Computed values

Compound; Case; Theory; Remark; Result
an O vacancy near the interface of amorphous Al2O3 on monolayer WSe2; 2.1 Å into the amorphous Al2O3 from interface 2, at a site bonded to 3 Al; r2SCAN+rVV10; "one site in one model; a metastable level in HSE06; not converged with the cell's size; a lower structure may be missing; the same calculation in HSE06 missed its lab check"; Et − EV (+2/+1, ML WSe2) 0.23 eV
tungsten on the hafnium site near the a-HfO2/1L-WSe2 interface; a-HfO2 side, 3.4 Å from interface 1, site with 6 O nearest neighbors; r2SCAN+rVV10; "one site in one model; one charge is only metastable; the glass itself may hold the carrier; the same calculation in HSE06 missed its lab check"; Et − EV (0/-1, ML WSe2) 1.74 eV